Simulation summary

We ran a mean-field microkinetic model on r2SCAN+rVV10//rev-vdW-DF2 (worse than guessing on published processes) on thermal ALD of TiSi2 on Si-terminated C49-TiSi2(021) (axes a < c < b) from Ti(N(CH3)2)3Cp, then Si2Cl6, then H2 (doses: 10 Pa for 2 s then 100 Pa for 10 s then 100 Pa for 10 s, with 5 s purges) (remark: this model missed its lab check; the model has no sink for the precursor's carbon, so any that stays limits growth; no growth of TiSi2, with solid TiN favoured; that may be false, as this functional puts deposition too far uphill) and found that its net Si growth per cycle at 400 °C is 0.00 atoms/nm² and its net Ti growth per cycle at 400 °C is 0.00 atoms/nm².